Y2Rh2Ir3B4 in Fmmm
functional: r²SCAN
worst-axis ρ0λ: 30.9 ×10⁻¹⁶ Ω m²

CaAgSb in P6_3mc
functional: r2SCAN+rVV10
E_above_hull: 6 meV atom⁻¹
cohesive energy Ec: 3.53 eV per atom
ρ: 6.08 g/cm3
heat of formation with spin-orbit effects included: -0.799 eV per atom

BiGaF6 in R-3
functional: r²SCAN
second-order elastic constant C15: -13.8 GPa

Cu3O2(AsO4) in Cmc21
functional: r²SCAN
maximum sphere-projected spin moment: 0.66 μ_B
splitting between spin-up and spin-down bands averaged over the top 1 eV of filled states: 0.027 eV
average spin splitting in the lowest 1 eV of unoccupied states: 0.033 eV
altermagnetic stabilisation energy, min E_other − min EAM: 0.6 meV per magnetic atom